DFT results

Calculations on MnVF8 (space group P2_1, no. 4) with r2SCAN+U+rVV10 yield a crystallographic density D_x of 3.11 g/cm3 and a decomposition energy ΔE_d (compound minus competing phases) of 42 meV per atom. Calculations on BaGeWN4 (space group I-4, no. 82) with hybrid DFT (HSE06) yield a calculated lowest direct bandgap of 3.80 eV, a crystallographic density D_x of 5.70 g/cm3 and a decomposition energy ΔE_d (compound minus competing phases) of 43 meV per atom.